Task: estimate the PBE0-D3(BJ)/SMD//B3LYP-D4 result for the aqueous reaction H2O2 + [SiH2(BH3)(SiH2OH)]⁻ → H2O + [SiH2(BH3)(OSiH2OH)]⁻ (undissociated molecules at 1 mol/L in pure water, no explicit solvent) (remark: checked against only a few measurements).
Answer: Gibbs free energy change for the reaction at 25 °C -506.8 kJ mol⁻¹

Q: What does ωB97M-V/SMD//B3LYP-D4 give for the aqueous reaction CH3COOH + Si(CH3)(OSiH3)3 → Si(CH3)(OSiH3)2(OC(O)(CH3)) + SiH3(OH) (undissociated molecules at 1 mol/L in pure water, no explicit solvent) (remark: checked against only a few measurements)?
A: The Gibbs free energy change for the reaction at 25 °C is 23.1 kJ mol⁻¹ and the electronic reaction energy ΔE is 18.6 kJ mol⁻¹.

Task: estimate the ωB97M-V/SMD//B3LYP-D4 result for the aqueous reaction H2O + SiF(OH)(OSiH3)2 → HF + Si(OH)2(OSiH3)2 (undissociated molecules at 1 mol/L in pure water, no explicit solvent) (remark: checked against only a few measurements; the continuum hydrates HF too weakly).
Answer: Gibbs free energy change for the reaction at 25 °C 30.9 kJ mol⁻¹ and electronic reaction energy ΔE 40.3 kJ mol⁻¹

Task: estimate the DLPNO-CCSD(T)/CBS//B3LYP-D4 plus ωB97M-V/SMD solvation result for the process HF + SiH4 → SiH3F + H2 in the aqueous phase (1 M undissociated species in pure water, implicit solvent only) (remark: checked against only a few measurements; the continuum hydrates HF too weakly).
Answer: Gibbs free energy change for the reaction at 25 °C -87.3 kJ mol⁻¹

Task: estimate the ωB97M-V/C-PCM//B3LYP-D4 result for the process H2O2 + Si(GeH3)4 → H2O + Si(GeH3)3(OGeH3) in the aqueous phase (1 M undissociated species in pure water, implicit solvent only) (remark: checked against only a few measurements).
Answer: Gibbs free energy change for the reaction at 25 °C -396.7 kJ mol⁻¹

Task: estimate the PBE0-D3(BJ)/SMD//B3LYP-D4 result for the aqueous reaction H2O2 + H16OSi10 (SMILES O[Si]12[SiH2][SiH]3[SiH2][SiH]([SiH2][SiH]([SiH2]3)[SiH2]1)[SiH2]2) → H2O + H16O2Si10 (SMILES O[Si]12O[SiH2][SiH]3[SiH2][SiH]([SiH2][SiH]([SiH2]3)[SiH2]1)[SiH2]2) (1 M undissociated species in pure water, implicit solvent only) (remark: checked against only a few measurements).
Answer: Gibbs free energy change for the reaction at 25 °C -472.6 kJ mol⁻¹

Task: estimate the PBE0-D3(BJ)/SMD//B3LYP-D4 result for the process H2O2 + GeH4 → H2O + GeH3(OH) in the aqueous phase (1 M undissociated species in pure water, implicit solvent only) (remark: checked against only a few measurements).
Answer: Gibbs free energy change for the reaction at 25 °C -351.0 kJ mol⁻¹

Q: What does ωB97M-V/C-PCM//B3LYP-D4 give for the aqueous reaction SiF(NH2)2(N(SiH3)2) + H3PO4 → SiF(NH2)2(OP(O)(OH)2) + SiH3(NHSiH3) (undissociated molecules at 1 mol/L in pure water, no explicit solvent) (remark: checked against only a few measurements)?
A: The Gibbs free energy change for the reaction at 25 °C is -34.2 kJ mol⁻¹.

Q: What does LC-ωPBE-D3(BJ)/SMD//B3LYP-D4 give for the reaction CH3COOH + Si(OH)2(OSiH3)2 → Si(OH)2(OSiH3)(OC(O)(CH3)) + SiH3(OH) in aqueous solution (1 M undissociated species in pure water, implicit solvent only) (remark: checked against only a few measurements)?
A: The Gibbs free energy change for the reaction at 25 °C is 30.6 kJ mol⁻¹.

Q: What does ωB97M-V/C-PCM//B3LYP-D4 give for the process HF + SiH2F(GeH3) → SiHF2(GeH3) + H2 in the aqueous phase (1 M undissociated species in pure water, implicit solvent only) (remark: checked against only a few measurements)?
A: The Gibbs free energy change for the reaction at 25 °C is -113.6 kJ mol⁻¹.

Task: estimate the r2SCAN-D4/SMD//B3LYP-D4 result for the process Si(OH)3(NHBH2) + HF → BH2(NH2) + SiF(OH)3 in the aqueous phase (1 M undissociated species in pure water, implicit solvent only) (remark: ωB97M-V favors borates' fluorination far too much, to judge by measurements; the continuum hydrates HF too weakly).
Answer: Gibbs free energy change for the reaction at 25 °C -96.7 kJ mol⁻¹

Q: What does PBE0-D3(BJ)/SMD//B3LYP-D4 give for the process Si(OH)3(SiH2CH3) + H2O → SiH3(CH3) + Si(OH)4 in the aqueous phase (1 M undissociated species in pure water, implicit solvent only) (remark: checked against only a few measurements)?
A: The Gibbs free energy change for the reaction at 25 °C is -113.4 kJ mol⁻¹.

Q: What does LC-ωPBE-D3(BJ)/SMD//B3LYP-D4 give for the process HF + GeH3(GeH3) → GeH2F(GeH3) + H2 in the aqueous phase (1 M undissociated species in pure water, implicit solvent only) (remark: checked against only a few measurements; the continuum hydrates HF too weakly)?
A: The Gibbs free energy change for the reaction at 25 °C is -25.3 kJ mol⁻¹.

Q: What does DLPNO-CCSD(T)/CBS//B3LYP-D4 plus ωB97M-V/SMD solvation give for H2O2 + Zr(OH)3(OZr(OH)3) → Zr(OH)3(OOH) + Zr(OH)4 (in water) (1 M undissociated species in pure water, implicit solvent only) (remark: checked against only a few measurements)?
A: The Gibbs free energy change for the reaction at 25 °C is 5.0 kJ mol⁻¹.

Q: What does ωB97M-V/SMD//B3LYP-D4 give for the aqueous-phase reaction of Al(OH)2(OAlF2(H2O))(H2O) with H2O to give AlF2(OH)(H2O) and Al(OH)3(H2O) (1 M undissociated species in pure water, implicit solvent only) (remark: checked against only a few measurements)?
A: The Gibbs free energy change for the reaction at 25 °C is 35.0 kJ mol⁻¹ and the electronic reaction energy ΔE is 63.4 kJ mol⁻¹.

Task: estimate the LC-ωPBE-D3(BJ)/SMD//B3LYP-D4 result for the process H2O2 + Ge(OH)(GeH3)(SiH3)2 → H2O + Ge(OH)(SiH3)2(OGeH3) in the aqueous phase (1 M undissociated species in pure water, implicit solvent only) (remark: checked against only a few measurements).
Answer: Gibbs free energy change for the reaction at 25 °C -357.5 kJ mol⁻¹